DFT results

When a neutral Se-on-Te antisite (6-fold site) in Sb4Se3Te3 (space group P-1) (30-atom cell) is calculated with PBE+D3(BJ), the average outward displacement of the defect's nearest neighbors is -0.086 Å and the maximum host-atom displacement Δr_max is 0.127 Å.
We ran PBE+D3(BJ) on the Cr_V⁰ defect in CrS₄V (space group P6̄m2, hexagonal) (24-atom cell) and found that its average outward displacement of the defect's nearest neighbors is -0.031 Å and its maximum host-atom displacement Δr_max is 0.031 Å.
We ran PBEsol on the V_O⁰ defect (site 2 of 2) in layered Li₂MnO₃ (36-atom cell) and found that its average outward displacement of the defect's nearest neighbors is 0.106 Å and its maximum host-atom displacement Δr_max is 0.192 Å.
We ran r2SCAN on a neutral Sb vacancy (site 1 of 2) in Mg3Sb2P4 (space group P-43m) (36-atom cell) and found that its average outward displacement of the defect's nearest neighbors is 0.012 Å and its maximum host-atom displacement Δr_max is 0.159 Å.